DFT (PBEsol) predicts that KNa2Sb (space group Fm-3m) (+1.6% biaxial strain in the (001) plane, other dimensions held) has a mean NN distance of 3.364 angstrom, a shortest Na–neighbor distance in the first coordination shell of 3.364 angstrom and a largest Na–ligand distance in the first coordination shell of 3.364 angstrom.
r2SCAN meta-GGA predicts that ScGaAl2N4 (space group P-42m, no. 111) (uniaxial strain ∥ [001]: -4.5%, transverse dimensions constant) has a mean NN distance of 1.909 angstrom, a shortest Ga–neighbor distance in the first coordination shell of 1.945 angstrom and a largest Ga–ligand distance in the first coordination shell of 1.945 angstrom.
r2SCAN meta-GGA predicts that CdBeZn2S4 (space group P3m1, no. 156) (shear strain of +2.25% between the [1-100] and [0001] directions) has a mean NN distance of 2.272 angstrom, a shortest Zn–neighbor distance in the first coordination shell of 2.306 angstrom and a largest Zn–ligand distance in the first coordination shell of 2.334 angstrom.
r2SCAN meta-GGA gives CsCl-type PdAl (shear strain of +3.38% between the [110] and [001] directions) a mean NN distance of 2.601 angstrom, a shortest Pd–neighbor distance in the first coordination shell of 2.601 angstrom and a largest Pd–ligand distance in the first coordination shell of 2.685 angstrom.